Simulation summary

* F-terminated amorphous HfO2 (6.7 F nm⁻²), F atom (bonded to C; one of 2 alike) of intact adsorbed CHF3, coverage 0.84 per nm²: r2SCAN on r2SCAN+rVV10 geometries (remark: one small patch, and a learned potential made the glass; the surface is metastable, as it has a lower form) net Bader charge of the fluorine atom in the ground state -0.65 e, Bader charge of F with the core hole (hole charge included) 0.09 e, adsorbate Bader electron gain in the core-hole state (overstates charge transfer) 0.08, spread of the F 1s initial-state shifts across like atoms (highest minus lowest) 0.17 eV
* unfunctionalized (10-10) face of ZnO in the wurtzite structure, F atom (in F5Mo; bonded to Mo; F-Mo 1.83 Å) of reacted MoF6 (split into F5MoO (with O from the slab, on Zn) and F (on Zn)), coverage 0.75 per nm²: r2SCAN on r2SCAN+rVV10 geometries (remark: other products may be lower) net Bader charge of the fluorine atom in the ground state -0.56 e
* bare (0001)-oriented β-Si3N4 surface, F atom (bonded to Si, and to Si of the surface; one of 2 alike) of intact adsorbed SiF4, coverage 0.67 per nm²: r2SCAN on r2SCAN+rVV10 geometries (remark: the surface is metastable, as it has a lower form; partly dissociated, with a bond stretched by over 18%; at best metastable, as a reacted form is lower) net Bader charge of the fluorine atom in the ground state -0.87 e, Bader charge of F with the core hole (hole charge included) -0.09 e, adsorbate Bader electron gain in the core-hole state (overstates charge transfer) 0.21, spread of the F 1s initial-state shifts across like atoms (highest minus lowest) 0.27 eV